First-principles data

1. BaPdSi3 (I4mm), (100) surface, 4.4 Å film: DFT (LDA) (remark: doubtful: it includes the strain energy of another functional's geometry) specific surface energy 1.04 J/m2
2. Co3Sn4 (R-3m), (10-11) surface, 10.3 Å film: DFT (LDA) (remark: doubtful: it includes the strain energy of another functional's geometry) specific surface energy 1.32 J/m2
3. Ba<sub>3</sub>CaMg(001) (No. 63), film thickness 9.3 Å: DFT (r2SCAN) specific surface energy 0.35 J/m2
4. Pt<sub>2</sub>Pd<sub>2</sub>Ni<sub>5</sub>(100) (No. 12), film thickness 10.4 Å: AM05 (remark: doubtful: it includes the strain energy of another functional's geometry) specific surface energy 2.48 J/m2
5. BaO(10-10) (No. 194), film thickness 7.8 Å: vdW-DF2 (remark: doubtful: it includes the strain energy of another functional's geometry) specific surface energy 0.49 J/m2
6. Rh8Ni (I4/mmm), (001) surface, 3.8 Å film: DFT (PBEsol) specific surface energy 2.78 J/m2
7. Ni<sub>2</sub>AgAl<sub>3</sub>(110) (No. 123), film thickness 8.1 Å: DFT (PBEsol) specific surface energy 1.53 J/m2
8. Hf<sub>3</sub>ZrC<sub>2</sub>Sn<sub>2</sub>(11-20) (No. 156), film thickness 5.0 Å: DFT (r2SCAN) specific surface energy 2.10 J/m2
9. CoPtPdNi(100) (No. 119), film thickness 7.5 Å: SOGGA (remark: doubtful: it includes the strain energy of another functional's geometry) specific surface energy 2.48 J/m2
10. Fe<sub>3</sub>Ni<sub>8</sub>(110) (No. 12), film thickness 9.5 Å: EAM (force field) specific surface energy 2.12 J/m2
11. BaAg<sub>4</sub>As<sub>2</sub>(001) (No. 136), film thickness 8.6 Å: PET-MAD-S 1.6 (machine-learned potential) specific surface energy 0.71 J/m2
12. PdPtSb<sub>2</sub>(10-10) (No. 164), film thickness 14.3 Å: PET-OMat-S (machine-learned potential) specific surface energy 0.58 J/m2
13. ordered Ba<sub>0.5</sub>Ca<sub>0.5</sub>(100) (No. 129), film thickness 9.3 Å: hybrid DFT (HSE06) (remark: doubtful: it includes the strain energy of another functional's geometry) specific surface energy 0.38 J/m2
14. Ag<sub>2</sub>Au<sub>2</sub>AsF(010) (No. 43), film thickness 10.7 Å: SevenNet-l3i5 (machine-learned potential) specific surface energy 0.03 J/m2
15. YScPd<sub>4</sub>Sn<sub>2</sub>(11-20) (No. 166), film thickness 6.9 Å: DFT (LDA) (remark: doubtful: it includes the strain energy of another functional's geometry) specific surface energy 1.46 J/m2
16. Li<sub>2</sub>SiO<sub>3</sub>(110) (No. 36), film thickness 9.3 Å: DFT (PBEsol) specific surface energy 0.98 J/m2
17. MgCu<sub>2</sub>O<sub>3</sub>(010) (No. 59), film thickness 18.7 Å: DFT (r2SCAN) (remark: doubtful: it includes the strain energy of another functional's geometry) specific surface energy 1.48 J/m2
18. CaMgAuAl(100) (No. 12), film thickness 10.3 Å: hybrid DFT (HSE06) (remark: doubtful: it includes the strain energy of another functional's geometry) specific surface energy 0.68 J/m2
19. Cu<sub>2</sub>Sn<sub>3</sub>(0001) (No. 167), film thickness 10.5 Å: DFT (LDA) (remark: doubtful: it includes the strain energy of another functional's geometry) specific surface energy 1.08 J/m2
20. Co<sub>3</sub>Cu(11-20) (No. 166), film thickness 3.7 Å: HISS (remark: doubtful: it includes the strain energy of another functional's geometry) specific surface energy 1.60 J/m2
21. Rh<sub>4</sub>Al(110) (No. 87), film thickness 16.9 Å: hybrid DFT (HSE06) (remark: doubtful: it includes the strain energy of another functional's geometry) specific surface energy 2.52 J/m2
22. Zr<sub>2</sub>TiN(10-10) (No. 194), film thickness 11.0 Å: HISS (remark: doubtful: it includes the strain energy of another functional's geometry) specific surface energy 2.30 J/m2
23. ordered CdS<sub>0.8</sub>Se<sub>0.2</sub>(100) (No. 82), film thickness 18.6 Å: hybrid DFT (HSE06) specific surface energy 0.74 J/m2
24. BaPb<sub>2</sub>F<sub>5</sub>I(100) (No. 129), film thickness 12.0 Å: DFT (r2SCAN) (remark: doubtful: it includes the strain energy of another functional's geometry) specific surface energy 0.53 J/m2
25. Nb<sub>4</sub>CrSi<sub>3</sub>(101) (No. 140), film thickness 4.4 Å: HISS (remark: doubtful: it includes the strain energy of another functional's geometry) specific surface energy 2.52 J/m2
26. SrPdAuAs<sub>2</sub>(100) (No. 129), film thickness 4.5 Å: DFT (PBEsol) specific surface energy 0.76 J/m2
27. PtAg3 (R-3m), (11-20) surface, 7.0 Å film: r²SCAN+SOC (remark: doubtful: it includes the strain energy of another functional's geometry) specific surface energy 1.33 J/m2
28. Ta2NbWC3 (R3m), (11-20) surface, 4.6 Å film: hybrid DFT (HSE06) (remark: doubtful: it includes the strain energy of another functional's geometry) specific surface energy 3.27 J/m2
29. B4P2AsSb (R3m), (11-20) surface, 5.1 Å film: DFT (r2SCAN) specific surface energy 1.46 J/m2
30. CuIrS<sub>2</sub>(001) (No. 12), film thickness 12.2 Å: optB86b-vdW (remark: doubtful: it includes the strain energy of another functional's geometry) specific surface energy 0.99 J/m2
31. Cs<sub>3</sub>H<sub>2</sub>F(001) (No. 71), film thickness 13.0 Å: PET-MAD-S 1.6+D3(BJ) (machine-learned potential) specific surface energy 0.30 J/m2
32. Sn<sub>3</sub>Sb<sub>2</sub>As(110) (No. 139), film thickness 12.0 Å: r²SCAN+SOC (remark: doubtful: it includes the strain energy of another functional's geometry) specific surface energy 0.27 J/m2